Computed values

crystal & symmetry & case & theory & remark & result \\
\hline
cubic Y2O3 & Ia-3 & Al on Y's site next to N on O's site, charge -1, on the Y site with 6 O at 2.25 to 2.33 Å, atom: Y with 5 O at 2.16 to 2.44 Å and 1 N at 2.38 Å, 2.4 Å from the defect & PBEsol ΔSCF on r²SCAN geometries & such values missed their lab check, which had only other elements & Y 3d core-level shift relative to the same site in the perfect crystal -0.71 eV; Y 3d binding energy minus its site-averaged value in the defect-free lattice -0.73 eV \\
transition state of the gas-phase protolysis Pt(MeCp)(CH3)3 + (CH3)3CNH2 → Pt((CH3)3CNH)(MeCp)(CH3)2 + CH4 & - & via the spin-singlet route & ωB97X-D3(BJ) & - & forming H–C bond length 1.36 Å; Mayer bond order of the developing hydrogen–carbon bond 0.53 \\
zinc-blende GaP & F-43m & Cu on Ga's site, charge 0, spin 1, about C3v symmetry, nucleus: P with 4 Ga at 2.36 to 2.37 Å, 5.98 Å from the atom with the most spin, mean of 3 alike & PBEsol on HSE06 geometries & sensitive to the k-mesh; the isotropic part lacks core polarization; in a test radical the isotropic part was over 25% off the all-electron value & ³¹P Fermi contact hyperfine constant 5.43 MHz; axial hyperfine parameter b of phosphorus-31 (with A∥ = a + 2b) 4.01 MHz \\
dissociation of adsorbed Rh(CH2CHCH2)3 into adsorbed Rh(CH2CHCH2)2(CH2CHCH) and H on Rh(111) & - & - & optB88-vdW//rev-vdW-DF2 & this method puts whole depositions too far uphill & reaction energy for separately adsorbed reactants and products -1.76 eV \\
NbSi2 & P6222 & Cu migration by the vacancy mechanism, on Nb's site, paired with a vacancy of Nb & r2SCAN & - & q_Bader(Cu) at the transition state -0.40 e; Cu magnetic moment at the saddle point 0 μB; transition-state relaxation volume 4.0 Å3; minimum Cu-Si distance at the transition state 2.22 Å; minimum Cu-Nb distance at the transition state 2.65 Å \\
unmodified AlN (10-10) surface & - & ordered monolayer of the amine C4H11N (R-NH2 → RNH2*, R = butyl), 3.24 molecules/nm², 1 per cell & optB88-vdW on rev-vdW-DF2 geometries & this kind of calculation missed its lab check; such changes were mostly too negative; protons moved, so the layer isn't quite the equation's product & ΔWF upon coating (vacuum-level offset, band bending not included) -0.29 eV \\
p(2×1)-O/W(110) (0.5 ML, threefold hollow) & - & surface O atom (bonded to 3 W, and to Hf of the adsorbate; 0.1 Å above the adsorbate-free surface's top heavy atom; one of 2 alike) beside reacted HfCl4 (split into Cl3Hf (on O and W) and Cl (on W)), areal coverage of 0.88 per square nanometer & RPBE ΔSCF on r²SCAN+rVV10 geometries & its lab check passed, but had no case like this; other products may be lower & O 1s binding energy (referenced to the Fermi level, calibrated to one measured line) 531.18 eV \\
amorphous InGaO_x (In/Ga = 1/5) & - & In atom (bonded to 4 O at 2.01 to 2.07 Å), pristine, quenched model 7 & LAK on r²SCAN geometries & such values missed their lab check, which had only other elements; a learned potential made the glass; the sign means little, as η is near 1 & ¹¹⁵In quadrupole coupling C_Q (eQV_zz/h) 297 MHz \\
hydroxylated wurtzite ZnO(0001), with 5.6 bridging OH per nm² & - & reaction O-H* + O-ZnMe* → (O)2Zn* + CH4 (later ligand exchange; following O-H* + ZnMe2 → O-ZnMe* + CH4; the grafted Zn is bonded to one O and one OH of the surface), 1.08 nm² cell & r²SCAN+rVV10 & not checked against measurements; may be largely strain; the polar slab has an unscreened field & ΔE_rxn (to separated products) 1.02 eV; reaction energy with the products still adsorbed 0.82 eV; volatile by-product desorption energy 0.20 eV \\
H-terminated Si0.5Ge0.5(100)-(2×1) (one H per dimer atom) & - & C atom (in C5H3F6O2; bonded to 3 F and C; one of 2 alike) of reacted hexafluoroacetylacetone (enol) (turned into C5H3F6O2 (with H from the slab, on Si)), areal coverage of 0.82 per square nanometer & HSE06 ΔSCF on r²SCAN+rVV10 geometries & not checked against measurements; one random arrangement of the alloy; other products may be lower & carbon 1s core-level shift relative to C bonded to 3 F and C in hexafluoroacetylacetone vapour, averaged over 2 such atoms -1.95 eV \\
amorphous mixed oxide of indium, gallium and zinc in the atomic proportions 5:1:3 & - & H atom (of a hydroxyl; nearest O at 0.965 and 2.15 Å; its O has In at 2.20 Å (which has 5 O), In at 2.21 Å (6 O), Zn at 2.38 Å (5 O)) at interstitial H (charge -1; as a hydroxyl; nearest metals Zn at 2.6 Å, Zn at 2.6 Å, In at 2.6 Å, In at 2.6 Å and Ga at 2.7 Å) & HSE06 on r²SCAN geometries & such values missed their lab check, which had only other elements; a learned potential made the glass; metals trap two of the electrons, and in HSE06 such forms are almost never as stable as charge +1; includes a lasting rearrangement of the glass & ²H quadrupole coupling C_Q (eQV_zz/h) 0.302 MHz; quadrupolar asymmetry 0.02 \\
ZrSi2 (zirconium disilicide) & Cmcm, orthorhombic & randomly placed interstitial N atoms, concentration of 5.9 per 100 host sites, no thermal vibrations, isotropic average & PBEsol + Kubo-Greenwood & not checked against measurements; the interstitials may not be on their most stable site & residual electrical resistivity 116 uOhm cm; ratio of residual resistivity ρ0 to defect content 20 μΩ cm per % of sites \\